First-principles data

cyclo[C(CCH₂)CHCH(O)CHCH]_ad + O_ad → cyclo[C(CCH)CHCH(O)CHCH]_ad + OH_ad on the (10-11) surface of Ru by r2SCAN+rVV10//rev-vdW-DF2 (remark: not checked against measurements) -> reaction energy (each species adsorbed separately) 0.14 eV
the reaction cyclo[CH(O)CHCHCHCHCH]* → C6H6* + O* on Mo(111) by RPBE//rev-vdW-DF2 (remark: not checked against measurements) -> reaction energy (each species adsorbed separately) -1.08 eV